Simulation summary

With binary-encounter-Bethe (BEB) theory on G0W0 levels//ωB97X-D3(BJ), we obtain for gaseous CH2FO (name: fluoromethoxy radical) (remark: not checked against measurements) a 15 eV total electron ionisation (EI) cross-section of 0.163 Å², a 20 eV total electron ionisation (EI) cross-section of 0.908 Å², a 30 eV total electron ionisation (EI) cross-section of 2.52 Å², a 50 eV total electron ionisation (EI) cross-section of 4.24 Å², a 70 eV total electron ionisation (EI) cross-section of 4.90 Å² and a 100 eV total electron ionisation (EI) cross-section of 5.14 Å².

With binary-encounter-Bethe (BEB) theory on Hartree-Fock orbitals with an ωB97M-V threshold, we obtain for gaseous ReO3H (name: hydridotrioxorhenium) (remark: not checked against measurements) a 15 eV total electron ionisation (EI) cross-section of 0.418 Å², a 20 eV total electron ionisation (EI) cross-section of 1.77 Å² and a 30 eV total electron ionisation (EI) cross-section of 4.39 Å².